Simulation summary

| crystal | space group | functional | result |
|---|---|---|---|
| trigonal CrInSe3 | No. 164 | r2SCAN+rVV10 | ΔEf -0.69 eV atom⁻¹ |
| L10 AuFe | - | r²SCAN | volume 15.1 Å³/atom |